Crystal; Case; Method; Remark; ΔG(separated reactants → reactant complex) at 25 °C [kJ mol⁻¹]; ΔG‡(TS1) vs. separated reactants (Si–F formation, 25 °C) [kJ mol⁻¹]; G(first intermediate, adduct) − G(separated reactants) at 25 °C [kJ mol⁻¹]; Gibbs free energy of the second transition state (H transfer) relative to the separated reactants at 25 °C [kJ mol⁻¹]; ΔG(separated reactants → adduct Int2) at 25 °C [kJ mol⁻¹]; G(TS3, Si-N breaking) − ΣG(isolated reactants) at 25 °C [kJ mol⁻¹]
Si–N bond cleavage by F⁻ in the silicon nitride cluster model Si(NHSiH3)2(NH2)-NHSiH3 in aqueous solution; 3 further explicit waters, etchant at 1 mol/L, associative path; LC-ωPBE-D3(BJ)/SMD//B3LYP-D4; this method missed its lab check; 22.4; 58.9; 49.0; 77.2; 76.6; 89.1